{"formula": "lithium calcium germanate (Li2CaGeO4)", "sg": "Pmn2_1, #31", "xc": "HSE06", "calculated lowest direct bandgap [eV]": 6.01}
{"formula": "Rb3SbSe2F4", "sg": "C2, #5", "xc": "HSE06", "calculated lowest direct bandgap [eV]": 2.67}
{"formula": "Ac2Ti3O9", "sg": "P4/mmm, #123", "xc": "r2SCAN", "calculated lowest direct bandgap [eV]": 2.51}
{"formula": "ZrIBr", "sg": "P21/m", "case": "no spin", "xc": "HSEsol", "calculated lowest direct bandgap [eV]": 0.75, "theoretical density [g/cm³]": 5.60}
{"formula": "Mn2FeF6", "sg": "C2/m, #12", "xc": "r2SCAN+U", "calculated lowest direct bandgap [eV]": 2.74}
{"formula": "TlCdBr3", "sg": "Pnma, #62", "xc": "PBE", "calculated lowest direct bandgap [eV]": 2.83}
{"formula": "3R-molybdenum sulfide selenide", "sg": "R3m, #160", "xc": "HSE06", "calculated lowest direct bandgap [eV]": 2.03}
{"formula": "SrReO3", "sg": "Imma, #74", "xc": "r2SCAN", "calculated lowest direct bandgap [eV]": 1.54}
{"formula": "TaO2Cl2", "sg": "Cccm", "xc": "HSE06", "calculated lowest direct bandgap [eV]": 2.26}
{"formula": "LiLa4CoO8", "sg": "C2/m, #12", "xc": "HSE06", "calculated lowest direct bandgap [eV]": 4.15, "theoretical density [g/cm³]": 6.94}
{"formula": "K2Y2GeTe5", "sg": "R3m, #160", "xc": "HSE06", "calculated lowest direct bandgap [eV]": 2.33}
{"formula": "Na2CuFeO4", "sg": "P42/m", "xc": "r2SCAN+U", "calculated lowest direct bandgap [eV]": 0.96}
{"formula": "BaZnO2", "sg": "P3121", "xc": "r2SCANh", "calculated lowest direct bandgap [eV]": 3.72, "theoretical density [g/cm³]": 5.83, "E_compound − E_competing phases [meV/atom]": -12}
{"formula": "KBaSeF", "sg": "P4/nmm, #129", "xc": "HSE06", "calculated lowest direct bandgap [eV]": 3.31, "theoretical density [g/cm³]": 4.12}
{"formula": "Ba2Fe5O8(BO3)", "sg": "P3, #143", "xc": "HSE06", "calculated lowest direct bandgap [eV]": 3.51, "theoretical density [g/cm³]": 4.93}
{"formula": "BaFeO2(OH)", "sg": "Ima2, #46", "xc": "HSE06", "calculated lowest direct bandgap [eV]": 3.56}